First-principles data

[r2SCAN] Au2InLu2 in P4/mbm (remark: not checked against measurements; the lattice has imaginary phonons at 295 K in one or more functionals): fraction of the total Fermi surface area in closed hole pockets = 31 %, contribution of open sheets to the total Fermi surface area = 66 %, closed electron pockets, proportion of FS area = 2 %